Calculated properties

Formula	Symmetry	System	Theory	Remark	Result
monoclinic indium gallium zinc oxide InGaZnO<sub>4</sub>	P2/m	complex formed by Mg incorporated on the Zn sublattice and N incorporated on the O sublattice (Mg<sub>Zn</sub>–N<sub>O</sub>), cation-ordered model, O sublattice site surrounded by 2 Ga + 2 Zn at 1.99 Å on average, spin moment 2 μB at charge +3 and 1 μB at charge +2, higher-energy local minimum at charge +3	r2SCAN	one charge is never the lowest (negative U); the pair isn't bound at some charges; one charge would lose its carrier to a band; such barriers missed their lab check, and real ones can be far lower	classical hole trapping barrier from configuration-coordinate potential energy curves, defect charge +2 before capture 0.38 eV
monoclinic HfO<sub>2</sub>	-	complex formed by the H interstitial and an O interstitial (H<sub>i</sub>–O<sub>i</sub>), total magnetic moment 1 μB for q = -2 and 0 μB for q = -3, metastable configuration at q = -3	r2SCAN	one charge is never the lowest (negative U); the pair isn't bound at some charges; the carrier changes its orbital on the way; one vibration describes it poorly; such barriers missed their lab check, and real ones can be far lower	ΔE<sub>b</sub> for electron capture, q = -2 (classical, from potential energy curves along the configuration coordinate) 1.13 eV
rutile TiO2	P42/mnm	Fe on Ti's site, net spin 3 μB at charge +1 and 4 μB at charge 0	HSE06	one charge is never the lowest (negative U); the spin is unsure; a lower electronic state was found; depends on the cell's size; from an extrapolated curve; such barriers missed their lab check, and real ones can be far lower	ΔE<sub>b</sub> for electron capture, q = +1 (classical, from potential energy curves along the configuration coordinate) 0.66 eV; E<sub>b</sub> (Marcus), electron capture, q = +1 0.78 eV
beta-Ga<sub>2</sub>O<sub>3</sub>	-	Re incorporated on the Ga sublattice (Re<sub>Ga</sub>), 6-coordinate Ga site, mean Ga–O bond length 2.00 Å, spin-only moments 1 μB (charge +3) and 2 μB (charge +2)	DD-r2SCAN	the carrier changes its orbital on the way; from an extrapolated curve; such barriers missed their lab check, and real ones can be far lower	ΔE<sub>b</sub> for electron capture, q = +3 (classical, from potential energy curves along the configuration coordinate) 2.01 eV